r2SCAN+D3(BJ) predicts that Sc3In3AlGaN8 [P2/m] has a static dielectric constant of 53.
PET-OMAD-S (machine-learned potential) gives In2S2Se [Imm2] a formation energy of -0.5 eV/atom.